With r2SCAN + T-matrix and Boltzmann transport, we obtain for the Ag$_\text{Si}$ defect in Si (elemental silicon) (charge state +1, free-carrier scattering neglected, defect concentration 1 × 10²⁰ cm⁻³) (remark: this method missed its lab check on dopants that give free carriers; rough, as its electronic state depends on the k-points; sensitive to a small gap between the defect's levels) a mean rate of pure mass-difference scattering of phonons by defects at 1 THz of 0.25 ns⁻¹, a mean rate of pure mass-difference scattering of phonons by defects at 1.5 THz of 1.6 ns⁻¹, a mean rate of pure mass-difference scattering of phonons by defects at 2 THz of 8.4 ns⁻¹, a mean rate of pure mass-difference scattering of phonons by defects at 3 THz of 240 ns⁻¹, a mean rate of pure mass-difference scattering of phonons by defects at 4 THz of 93 ns⁻¹ and a mean rate of pure mass-difference scattering of phonons by defects at 6 THz of 57 ns⁻¹.
Calculations on WI$_{2}$⁻ formation by electron attachment to gas-phase WI$_{3}$ with loss of a neutral iodine atom with PBE0-D3(BJ)//ωB97X-D3(BJ) (remark: not checked against measurements) yield a 0 K thermochemical threshold energy of 0.75 eV.
Calculations on the B$_\text{Mg}$-Ti$_\text{Mg}$ associate in MgO (magnesium monoxide) (charge +2, C1 but nearly Cs symmetry, local vibrational mode: the highest of 4) with PBEsol at r2SCAN's lattice (remark: its lab check passed, but had no case like this) yield a mode frequency (harmonic) of 1144 cm⁻¹.
With transition-state theory on optB88-vdW//r2SCAN+rVV10, we obtain for the reaction O-H* + GaCl3 → O-GaCl2* + HCl on amorphous SiO2 with 4.1 OH per nm² (1.45 nm² cell, gas at 10 Pa) (remark: r2SCAN+rVV10 missed its lab check on sticking probabilities; one patch of a glass that a learned potential made; the adsorbed and transition states count from slightly different forms of the surface; the reference surface relaxed to a lower form; the slab has a lower form) a log₁₀ of the net reaction rate per surface site (s⁻¹) at 150 °C, side reactions ignored of 3.2, a log₁₀ of the net reaction rate per surface site (s⁻¹) at 250 °C, side reactions ignored of 3.6, a log₁₀ of the net reaction rate per surface site (s⁻¹) at 350 °C, side reactions ignored of 3.0 and a log₁₀ of the net reaction rate per surface site (s⁻¹) at 450 °C, side reactions ignored of 2.5.
Calculations on the gas-phase reaction Ti(N(CH3)2)3Cp → Ti(N(CH3)2)3 + Cp with a collision-limit estimate on ωB97M-V//PBE0-D3(BJ) with Lindemann falloff (remark: not checked against measurements; unsure, as CCSD(T) disagrees) yield a log10 of the upper limit to the rate constant in s⁻¹ at 300 °C in 100 Pa of N$_{2}$ of -8.6.
Calculations on Ga–N bond cleavage in GaCl$_{2}$(H$_{2}$O)-NH$_{2}$ (a cluster model of GaN) by HF in aqueous solution (3 additional explicit water molecules, 1 M etchant, pathway in which the metal first binds the incoming group) with ωB97M-V/SMD//B3LYP-D4 (remark: this method missed its lab check; the change with temperature is unreliable; the metal has fewer neighbors than in many solids, so may react far more easily than its film; the metal may hold too few waters; ωB97M-V's barriers on metals are below measured ones) yield a Gibbs energy of activation at 80 °C taken as the largest increase from the reactants or any preceding minimum of 57.8 kJ/mol and a decadic logarithm of the Eyring–Polanyi rate per bond in s⁻¹ at 80 °C with etchant at 1 mol dm⁻³ of 4.3.
With r2SCAN, we obtain for C on N's site in Si2N2O [Cmc21] (charge -1, C1 symmetry, atom: the defect's C, with 3 Si as neighbours) a largest eigenvalue of the on-site force-constant matrix (all other atoms held fixed) of 47.4 eV/Å², an intermediate principal value of the onsite force-constant tensor Φ$_{ii}$ (all other atoms clamped) of 44.4 eV/Å² and a minimum principal value of the onsite force-constant tensor Φ$_{ii}$ (all other atoms clamped) of 7.52 eV/Å².
Calculations on gaseous Nb(SiH3)F4⁻ (doublet, anion of: tetrafluoro(silyl)niobium) with ωB97X-D3(BJ) yield a lowest spin population on an individual fluorine atom from Hirshfeld analysis of 0.00 and a maximum Hirshfeld atomic spin population for F of 0.07.